First-principles data

At the r²SCAN+rVV10 + transition-state theory with a kT/h prefactor level, a regular Si-O bond near the interface of HfO2/SiO2 on Si0.75Ge0.25(001) strained to Si (0.5 Å into the amorphous SiO2 from interface 1, the upper (001) face of Si0.75Ge0.25 against SiO2, total charge 0, reaction: Si-O + NH3 → Si-NH2 + H-O) (remark: one path at one site in one model; not checked against measurements) shows a log10 kf (kf in s⁻¹, ZPE-corrected) at 125 °C of -24.7 and a log10 kf (kf in s⁻¹, ZPE-corrected) at 400 °C of -9.1.